Simulation summary

Calculations on Ca(001) in contact with C-terminated Ti3AlC(111) with r2SCAN+rVV10 yield a work of interfacial separation per unit area of 2.17 J m-2, a work of adhesion (lesser of the work of separation and twice the metal surface energy) of 1.10 J m-2, a wetting angle θ of 0 deg and a film–substrate separation of 1.63 Å.
Calculations on Im-3m Nb(110) on Pnma YScO3(001) with r2SCAN+rVV10 (remark: this method failed a lab check: work of separation) yield an interface separation energy of 2.25 J m-2.
With r2SCAN+rVV10, we obtain for the Pd4S(001) [P-421c]/Ni3Si(100) [Pm-3m] interface an interface separation energy of 4.06 J m-2, a shortest distance across the interface of 2.45 Å and a Φ(Pd4S) − Φ(Ni3Si) of -0.400 eV.
With r2SCAN+rVV10, we obtain for the Ni2Si(001) [Pnma]/K2HgO2(110) [I4/mmm] interface (remark: this method failed a lab check: work of separation) an interface separation energy of 2.05 J m-2.